Computed values

Q: What does r2SCAN meta-GGA give for triclinic Mn$_{3}$Pd$_{6}$Zn (P$\bar{1}$)?
A: The density of states at the Fermi level is 0.33 per eV per atom.